Task: estimate the DFT (r2SCAN) result for Rh$_{2}$BaO$_{6}$ [P$\bar{3}$1m, no. 162].
Answer: log moment slope with log volume 1.44 and hydrostatic bulk modulus 82.9 GPa

Q: What does DFT (r2SCAN) give for Ni$_{9}$FeTi$_{2}$ [P4/mmm, no. 123]?
A: The log moment slope with log volume is 0.65 and the hydrostatic bulk modulus is 212 GPa.

Task: estimate the DFT (r2SCAN) result for RuCr$_{4}$V$_{5}$ [P4/mmm, no. 123].
Answer: log moment slope with log volume 5.27 and hydrostatic bulk modulus 152 GPa

Q: What does DFT (r2SCAN) give for PdCoNb [Cmcm, no. 63]?
A: The log moment slope with log volume is 2.04 and the hydrostatic bulk modulus is 190 GPa.

Q: What does DFT (r2SCAN) give for Au$_{2}$CoLa$_{8}$ [C2/m, no. 12]?
A: The log moment slope with log volume is 2.86 and the hydrostatic bulk modulus is 26.1 GPa.

Task: estimate the r2SCAN+rVV10 result for Y$_{2}$C [P$\bar{3}$m1, no. 164].
Answer: log moment slope with log volume 0.96 and hydrostatic bulk modulus 62.1 GPa

Q: What does DFT (r2SCAN) give for Al$_{2}$AuPtTi$_{2}$ [P$\bar{6}$m2, no. 187]?
A: The log moment slope with log volume is 0.58 and the hydrostatic bulk modulus is 153 GPa.

Task: estimate the DFT (r2SCAN) result for EuRuB4 [Pbam].
Answer: log moment slope with log volume 0.11 and hydrostatic bulk modulus 205 GPa